wurtzite GaN with Zn on 25% of the cation sites and W on 8.33% of the cation sites, stress-free, one quasi-random Ga32Zn12W4N48 cell
functional: r²SCAN+rVV10
average effective coordination number of N: 3.8
average bond length of N: 1.951 angstrom

wurtzite AlN with Ca on 8.33% of the cation sites and Ti on 8.33% of the cation sites, (0001) film at -3% biaxial strain, one quasi-random Al40Ca4Ti4N48 cell
functional: r²SCAN+rVV10
average effective coordination number of N: 3.7
average bond length of N: 1.880 angstrom

Ca-Si co-doped h-BN-like AlN (4.17% Ca, 4.17% Si of cation sites), constrained to be planar, cell and ions relaxed to zero stress, single Al44Ca2Si2N48 SQS cell
functional: r²SCAN+rVV10
average effective coordination number of N: 4.6
average bond length of N: 1.947 angstrom

Li-Nb co-doped h-BN-like GaN (12.5% Li, 12.5% Nb of cation sites), constrained to be planar, cell and ions relaxed to zero stress, single Ga36Li6Nb6N48 SQS cell
functional: r²SCAN+rVV10
average effective coordination number of N: 3.8
average bond length of N: 1.966 angstrom

Al0.67Sc0.33N with 8.33% cation-site Lu doping in the layered-hexagonal (h-BN-type) phase, layers held planar, cell and ions relaxed to zero stress, single Al28Sc16Lu4N48 SQS cell
functional: r²SCAN+rVV10
average effective coordination number of N: 4.5
average bond length of N: 2.037 angstrom

(Mg, Si)-codoped w-GaN with Mg on 25% and Si on 25% of cation sites, cell and ions relaxed to zero stress, single Ga24Mg12Si12N48 SQS cell
functional: r²SCAN+rVV10
average effective coordination number of N: 3.5
average bond length of N: 1.884 angstrom

wurtzite AlN with Mg on 6.25% of the cation sites and Mo on 2.08% of the cation sites, stress-free, one quasi-random Al44Mg3MoN48 cell
functional: r²SCAN+rVV10
average effective coordination number of N: 3.9
average bond length of N: 1.896 angstrom

wurtzite Al0.67Sc0.33N with 2.08% Mg on the cation sublattice and 2.08% O on the anion sublattice, cell and ions relaxed to zero stress, single Al31Sc16MgN47O SQS cell
functional: r²SCAN+rVV10
average effective coordination number of N: 3.8
average bond length of N: 1.947 angstrom
average effective coordination number of O: 3.6
average bond length of O: 1.985 angstrom

cation-deficient rocksalt Al0.67Sc0.33N with 18.8% Ge and 6.25% compensating vacancies on the cation sublattice, cell and ions relaxed to zero stress, single Al20Sc16Ge9N48 SQS cell
functional: r²SCAN+rVV10
average effective coordination number of N: 5.0
average bond length of N: 2.071 angstrom

Ga0.75Sc0.25N with 16.7% cation-site Y doping in the layered-hexagonal (h-BN-type) phase, layers held planar, cell and ions relaxed to zero stress, single Ga28Sc12Y8N48 SQS cell
functional: r²SCAN+rVV10
average effective coordination number of N: 4.0
average bond length of N: 2.066 angstrom

wurtzite Al0.67Sc0.33N with 2.08% Hf on the cation sublattice and 2.08% C on the anion sublattice, cell and ions relaxed to zero stress, single Al31Sc16HfCN47 SQS cell
functional: r²SCAN+rVV10
average effective coordination number of N: 3.8
average bond length of N: 1.954 angstrom
average effective coordination number of C: 4.2
average bond length of C: 1.997 angstrom